Computed values

Crystal & Symmetry & Functional & Volume per atom [Å^3/atom] \\
\hline
rhombohedral aluminum molybdate (Al$_{2}$Mo$_{3}$O$_{12}$) & R$\bar{3}$, #148 & r2SCAN meta-GGA & 15.8 \\
cubic Ti$_{3}$Rh$_{2}$SnO & Fd$\bar{3}$m, #227 & DFT (PBEsol) & 14.1 \\
orthorhombic HoAlB$_{4}$ & Cmmm, #65 & r2SCAN meta-GGA & 10.1 \\
monoclinic YSbO$_{4}$ & C2/c, #15 & r2SCAN meta-GGA & 12.4 \\
orthorhombic SrMgMnO$_{3}$ & Imm2, #44 & r²SCAN+U & 12.7 \\
orthorhombic ordered Cd$_{0.5}$Zn$_{0.5}$O & Pna2$_{1}$, #33 & r2SCAN meta-GGA & 13.8 \\
KSbTe2 & R-3m & r²SCAN+rVV10 & 35.0 \\
Ca3Sc4Bi4 & Immm & r2SCAN meta-GGA & 29.1 \\
Nb5P3 & I4/mcm & DFT (PBEsol) & 14.9 \\
tetragonal NiSc$_{4}$N$_{3}$ & P4mm, #99 & r2SCAN meta-GGA & 12.5 \\
tetragonal Ga$_{4}$Zr$_{3}$O$_{12}$ & P4/nbm, #125 & r2SCAN meta-GGA & 12.3 \\
trigonal BaMgPt$_{2}$O$_{6}$ & P$\bar{3}$1m, #162 & r2SCAN meta-GGA & 15.0 \\